Simulation summary

Compound	Symmetry	Functional	Remark	Stiffness matrix element C44 [GPa]	ν_VRH	Isotropic aggregate V_P [km/s]	Transverse wave speed c_T in a polycrystalline solid [km/s]	Debye temperature from elastic constants [K]
MnSi2	No. 181	HISS	doubtful	78.45	0.132	6.201	4.037	553.6
ZnCuIrEu	No. 160	MACE-MPA-0 (machine-learned potential)	-	19.54	0.305	3.399	1.799	218.8
TlRb2NaBr6	No. 148	SevenNet-0 (machine-learned potential)	doubtful: the cell is unstable against strain in DFT	6.16	0.325	2.331	1.187	119.3
AuCaSrSb	No. 216	GGA-PBEsol	-	19.32	0.276	3.419	1.901	209.5